Simulation summary

Q: What does PBEsol on HSE06 geometries give for a Si dangling bond (backed by three O) with added OH (charge 0; 5.4 Å into the amorphous SiO2 from the interface; nearest its centre are O at 0.4 Å, H at 1.0 Å and Si at 1.3 Å) in a stack of nitrided SiO2 on Si(001) (remark: atoms' shifts narrowly missed their lab check; one small model of the interface)?
A: The initial-state Si 2p binding-energy shift caused by the defect (one atom 3.4 Å from the defect's centre, the higher in value of 2 sorts there) is 0.09 eV, the initial-state Si 2p binding-energy shift caused by the defect (one atom 3.5 Å from the defect's centre) is -0.02 eV, the initial-state O 1s binding-energy shift caused by the defect (mean over 2 atoms 3.6 Å from the defect's centre) is -0.03 eV, the initial-state Si 2p binding-energy shift caused by the defect (one atom 3.6 Å from the defect's centre) is 0.21 eV and the initial-state Si 2p binding-energy shift caused by the defect (one atom 3.9 Å from the defect's centre) is -0.01 eV.

Task: estimate the PBEsol on HSE06 geometries result for a Si dangling bond (backed by two O and one Si) with added F (charge 0; 1.7 Å into the amorphous SiO2 from the interface; nearest its centre are F at 0.8 Å, Si at 0.8 Å and O at 2.0 Å) in a stack of SiO2 on (110)-oriented Si0.75Ge0.25 strained to match the silicon lattice (remark: atoms' shifts narrowly missed their lab check; one small model of the interface).
Answer: initial-state Si 2p binding-energy shift caused by the defect (one atom 3.5 Å from the defect's centre, the higher in value of 2 sorts there) 0.07 eV, initial-state O 1s binding-energy shift caused by the defect (one atom 3.5 Å from the defect's centre) 0.00 eV, initial-state Si 2p binding-energy shift caused by the defect (one atom 3.6 Å from the defect's centre) 0.02 eV, initial-state O 1s binding-energy shift caused by the defect (one atom 3.6 Å from the defect's centre) -0.11 eV, initial-state Si 2p binding-energy shift caused by the defect (one atom 3.7 Å from the defect's centre) -0.07 eV and initial-state O 1s binding-energy shift caused by the defect (one atom 3.9 Å from the defect's centre) -0.08 eV

Task: estimate the PBEsol on HSE06 geometries result for a Si dangling bond (backed by three Si) with N in place of the Si (charge 0; 1.2 Å into the Si from the interface; nearest its centre are N at 0.0 Å, Si at 1.8 Å and Si at 1.8 Å) in a stack of HfO2 on Si(001) (remark: atoms' shifts narrowly missed their lab check; one small model of the interface).
Answer: initial-state Si 2p binding-energy shift caused by the defect (one atom 3.8 Å from the defect's centre, the lower in value of 2 sorts there) -0.26 eV, initial-state Si 2p binding-energy shift caused by the defect (one atom 3.8 Å from the defect's centre, the higher in value of 2 sorts there) 0.06 eV, initial-state O 1s binding-energy shift caused by the defect (one atom 4.0 Å from the defect's centre, the lower in value of 2 sorts there) -0.46 eV, initial-state O 1s binding-energy shift caused by the defect (one atom 4.0 Å from the defect's centre, the higher in value of 2 sorts there) -0.09 eV and initial-state Hf 4f binding-energy shift caused by the defect (one atom 4.3 Å from the defect's centre) -0.26 eV

Task: estimate the PBEsol on HSE06 geometries result for an O vacancy (charge 0; 4.8 Å into the amorphous SiO2 from the interface; nearest its centre are Si at 1.2 Å, Si at 1.4 Å and O at 2.1 Å) in a stack of all-amorphous Al2O3-on-SiO2 stack (remark: atoms' shifts narrowly missed their lab check; one small model of the interface).
Answer: initial-state Si 2p binding-energy shift caused by the defect (one atom 1.2 Å from the defect's centre) -0.04 eV, initial-state Si 2p binding-energy shift caused by the defect (one atom 1.4 Å from the defect's centre) -0.09 eV, initial-state O 1s binding-energy shift caused by the defect (one atom 2.1 Å from the defect's centre) 0.13 eV, initial-state O 1s binding-energy shift caused by the defect (one atom 2.3 Å from the defect's centre) 0.10 eV, initial-state O 1s binding-energy shift caused by the defect (mean over 3 atoms 2.5 Å from the defect's centre, the lower in value of 2 sorts there) -0.02 eV and initial-state O 1s binding-energy shift caused by the defect (one atom 2.5 Å from the defect's centre, the higher in value of 2 sorts there) 0.02 eV

Q: What does PBEsol on HSE06 geometries give for a Si vacancy (charge -1; spin moment 1 μB; 7.3 Å into the Si0.75Ge0.25 from the Si0.75Ge0.25/SiO2 interface at the channel's upper face; nearest its centre are Ge at 2.0 Å, Ge at 2.0 Å and Si at 2.0 Å) in a stack of HfO2/SiO2 bilayer on (001)-oriented Si0.75Ge0.25 epitaxially strained to the Si lattice (remark: atoms' shifts narrowly missed their lab check; one small model of the interface; the alloy is an ordered stand-in)?
A: The initial-state Si 2p binding-energy shift caused by the defect (one atom 4.4 Å from the defect's centre) is -0.20 eV.

Task: estimate the PBEsol on HSE06 geometries result for a Si dangling bond (backed by two Si and one O) (charge 0; spin moment 1 μB; 0.6 Å into the Si from the Si/SiO2 interface at the channel's upper face; nearest its centre are Si at 0.0 Å, O at 1.7 Å and Si at 2.3 Å) in a stack of HfO2/SiO2 on a (001)-oriented silicon substrate (remark: atoms' shifts narrowly missed their lab check; one small model of the interface).
Answer: initial-state Si 2p binding-energy shift caused by the defect (mean over 3 atoms 3.6 Å from the defect's centre) 0.03 eV, initial-state Si 2p binding-energy shift caused by the defect (one atom 3.7 Å from the defect's centre) -0.01 eV, initial-state Si 2p binding-energy shift caused by the defect (one atom 3.8 Å from the defect's centre) -0.02 eV, initial-state O 1s binding-energy shift caused by the defect (one atom 3.8 Å from the defect's centre) -0.01 eV, initial-state Si 2p binding-energy shift caused by the defect (mean over 2 atoms 3.9 Å from the defect's centre) 0.01 eV and initial-state O 1s binding-energy shift caused by the defect (one atom 4.0 Å from the defect's centre) 0.00 eV

Task: estimate the PBEsol on HSE06 geometries result for interstitial H (charge -1; 0.4 Å into the amorphous SiO2 from the interface; nearest its centre are H at 0.0 Å, Si at 1.4 Å and O at 2.4 Å) in a stack of all-amorphous HfO2-on-SiO2 stack (remark: atoms' shifts narrowly missed their lab check; one small model of the interface; includes a wider rearrangement of the stack).
Answer: initial-state Si 2p binding-energy shift caused by the defect (one atom 1.4 Å from the defect's centre) -0.88 eV, initial-state O 1s binding-energy shift caused by the defect (one atom 2.4 Å from the defect's centre) -0.90 eV, initial-state O 1s binding-energy shift caused by the defect (one atom 2.5 Å from the defect's centre, the lower in value of 2 sorts there) -0.56 eV, initial-state O 1s binding-energy shift caused by the defect (one atom 2.5 Å from the defect's centre, the higher in value of 2 sorts there) -0.13 eV, initial-state O 1s binding-energy shift caused by the defect (one atom 2.6 Å from the defect's centre) -0.27 eV and initial-state O 1s binding-energy shift caused by the defect (one atom 2.7 Å from the defect's centre, the lower in value of 2 sorts there) -0.29 eV

Task: estimate the PBEsol on HSE06 geometries result for a Si vacancy (charge 0; 0.7 Å into the Si0.5Ge0.5 from the interface; nearest its centre are Si at 2.0 Å, Si at 2.0 Å and Ge at 2.1 Å) in a stack of fully strained Si0.5Ge0.5 epilayer on (001)-oriented silicon (remark: atoms' shifts narrowly missed their lab check; one small model of the interface).
Answer: initial-state Si 2p binding-energy shift caused by the defect (mean over 2 atoms 2.0 Å from the defect's centre) 0.43 eV, initial-state Ge 2p binding-energy shift caused by the defect (mean over 2 atoms 2.1 Å from the defect's centre) 0.07 eV, initial-state Ge 2p binding-energy shift caused by the defect (mean over 2 atoms 3.5 Å from the defect's centre) 0.11 eV, initial-state Si 2p binding-energy shift caused by the defect (one atom 3.6 Å from the defect's centre) 0.25 eV, initial-state Ge 2p binding-energy shift caused by the defect (one atom 3.6 Å from the defect's centre) 0.09 eV and initial-state Si 2p binding-energy shift caused by the defect (mean over 3 atoms 3.8 Å from the defect's centre) -0.07 eV